Computed values

Q: What does DFT (r2SCAN) give for MoVC2 (R-3m)?
A: The electronic density of states near the Fermi level (within about 0.2 eV) is 0.549 states/eV per atom and the Fermi-surface average of v$_{F}$ is 5.312 10⁵ m/s.

Task: estimate the DFT (PBE) result for hcp yttrium.
Answer: electronic density of states near the Fermi level (within about 0.2 eV) 1.965 states/eV per atom

Q: What does DFT (r2SCAN) give for α-elemental tin (Fd$\bar{3}$m) (-2.4% uniaxial strain along [110])?
A: The electronic density of states near the Fermi level (within about 0.2 eV) is 0.034 states/eV per atom, the total energy per atom referenced to zero strain is 4.319 meV/atom and the tension-positive uniaxial stress is -1.583 GPa.

Task: estimate the DFT (PBEsol) result for LaNi2B2C (I4/mmm).
Answer: electronic density of states near the Fermi level (within about 0.2 eV) 0.369 states/eV per atom, arithmetic mean of the Voigt and Reuss shear moduli 70.62 GPa, Young's modulus E in the Hill approximation 187.5 GPa, c$_{11}$ 290.9 GPa, c$_{12}$ 124.0 GPa and c$_{13}$ 136.6 GPa

Task: estimate the LAK result for trigonal CoAgAl$_{3}$ (P3m1).
Answer: electronic density of states near the Fermi level (within about 0.2 eV) 0.248 states/eV per atom

Q: What does MS2 give for antiperovskite Sc$_{3}$AlC?
A: The electronic density of states near the Fermi level (within about 0.2 eV) is 0.135 states/eV per atom.

Task: estimate the DFT-LDA result for rhombohedral yttrium hypocarbide (R$\bar{3}$m).
Answer: electronic density of states near the Fermi level (within about 0.2 eV) 0.917 states/eV per atom and Fermi-surface average of v$_{F}$ 2.279 10⁵ m/s

Q: What does r2SCAN+SOC give for LaAuGe (P63mc) (+1.5% biaxial strain in the (0001) plane, other dimensions held) (remark: doubtful)?
A: The electronic density of states near the Fermi level (within about 0.2 eV) is 0.179 states/eV per atom.

Q: What does DFT-LDA give for TaPt2Ga (Fm-3m)?
A: The electronic density of states near the Fermi level (within about 0.2 eV) is 0.629 states/eV per atom and the Fermi-surface average of v$_{F}$ is 5.210 10⁵ m/s.

Q: What does PBE+D3(BJ) give for rhombohedral Sb (R-3m) (remark: doubtful)?
A: The electronic density of states near the Fermi level (within about 0.2 eV) is 0.091 states/eV per atom.

Task: estimate the DFT (r2SCAN) result for TiS (P-6m2) (remark: doubtful).
Answer: electronic density of states near the Fermi level (within about 0.2 eV) 0.163 states/eV per atom

Q: What does DFT (PBEsol) give for trigonal AuCu$_{2}$In (P3m1) (on the lattice of AuAg2In)?
A: The electronic density of states near the Fermi level (within about 0.2 eV) is 0.302 states/eV per atom, the unscreened plasma energy averaged over polarisation directions is 6.760 eV, the unscreened plasma energy in the basal plane is 6.872 eV, the Drude plasma frequency for light polarized along c is 6.529 eV, the (ρλ)_avg over directions is 11.16 10⁻¹⁶ Ω m² and the ρλ perpendicular to the c-axis is 10.44 10⁻¹⁶ Ω m².